| formula | symmetry | theory | result |
|---|---|---|---|
| Zr2PdGa | Amm2 | r2SCAN | elastic constant (C44) 26.3 GPa; elastic constant (C55) 67.6 GPa; elastic constant (C66) 87.7 GPa |
| Ba-Sr-Au-Bi compound BaSrAuBi | F-43m | r²SCAN+rVV10 | bulk over shear modulus 2.05; longitudinal sound speed 2.81 km/s; transverse sound speed 1.53 km/s; mean sound speed 1.70 km/s; Debye temperature 158 K; minimum lattice thermal conductivity 0.32 W/(m K) |
| calcium chromium sulfide (CaCr<sub>6</sub>S<sub>8</sub>) | R-3 | HSE06 | theoretical band gap 0.67 eV |
| TcBaO<sub>4</sub>Cl | C2/m | r2SCAN | mean Bader basin volume (Ba) 25.7 Å³; mean Bader basin volume (Tc) 11.1 Å³; mean Bader basin volume (O) 18.8 Å³; mean Bader basin volume (Cl) 38.1 Å³ |
| AgBiPtS3 | P212121 | r²SCAN + SOC | valence spin splitting 55 meV; conduction spin splitting 110 meV; conduction spin splitting coefficient α 1.2 eV Å |
| CoSBr | Pmmn | r²SCAN+rVV10 | electron mass within layers 0.49 m_e; electron density of states mass 1.7 m_e; effective density of conduction states at 300 K 5.5e+19 per cm³; distance to the next conduction band 0.00 eV; hole mass 0.29 m_e; hole mass within layers 0.20 m_e |
| cesium tantalum sulfide (Cs<sub>3</sub>TaS<sub>4</sub>) | Pnma | r²SCAN+rVV10 | shear modulus 6.8 GPa; Young's modulus 18.3 GPa; Poisson ratio 0.34; density 4.16 g/cm³; hydrostatic bulk modulus 18.8 GPa; universal anisotropy index 0.26 |
| lithium iridium gallium silicide (Li<sub>4</sub>Ir<sub>2</sub>GaSi) | P-4m2 | r2SCAN | reflectance (450 nm) 58 %; reflectance (550 nm) 62 %; reflectance (633 nm) 64 %; reflectance (650 nm) 65 % |